Calculations on substitutional Sc on the Sn site in rutile SnO2 in P4_2/mnm (charge 0, spin 1/2, about Cs symmetry, nucleus: Sn with 6 O at 2.01 to 2.18 Å, 2.18 Å from the atom with the most spin) with hybrid DFT (HSE06) (remark: the isotropic part lacks core polarization) yield a Fermi contact term of the ¹¹⁹Sn hyperfine interaction of 101 MHz and an axial component b of the tin-119 hyperfine tensor (A∥ = A_iso + 2b) of 5.49 MHz.